First-principles data

Within r2SCAN+rVV10, K3 Si1 Te3 (C2/m, No. 12) is found to have a density of 3.43 g/cc, an energy above the convex hull of competing phases of -83 meV per atom and a cohesive energy Ec of 3.13 eV atom⁻¹. As measured, it has a density of 3.36 g/cm³ (monoclinic, directly measured). NiMn2PtO6 (Cmmm) was studied in r2SCAN+U, where its density equals 7.42 g/cc, its energy above the convex hull of competing phases equals 72 meV per atom and its DOS at the Fermi level equals 0.19 per eV per atom. Within r2SCAN+rVV10, B1 Cd1 F7 Mg1 (P3̄, No. 147) is found to have a density of 3.68 g/cc and a cohesive energy Ec of 4.69 eV atom⁻¹. Within DFT (r2SCAN), Li1 Mn2 S4 Zn1 (Pc, No. 7) is found to have a density of 3.14 g/cc, an energy above the convex hull of competing phases of 80 meV per atom, a cohesive energy Ec of 3.69 eV atom⁻¹ and a DOS at the Fermi level of 0.38 per eV per atom. F6 Ga1 Ni1 (P312, No. 149) was studied in r2SCAN+U, where its density equals 4.68 g/cc and its energy above the convex hull of competing phases equals 54 meV per atom. Within DFT (r2SCAN), KLiFeO(PO4) (P21) is found to have a density of 2.78 g/cc, an energy above the convex hull of competing phases of 60 meV per atom and a cohesive energy Ec of 4.97 eV atom⁻¹. Within r2SCAN+U, Al1 Ge1 Mo1 O6 (Cmmm, No. 65) is found to have a density of 5.54 g/cc. B4 Cu1 Y1 (Cmmm, No. 65) was studied in DFT (PBE), where its density equals 5.41 g/cc, its energy above the convex hull of competing phases equals 129 meV per atom, its cohesive energy Ec equals 5.82 eV atom⁻¹ and its DOS at the Fermi level equals 0.41 per eV per atom.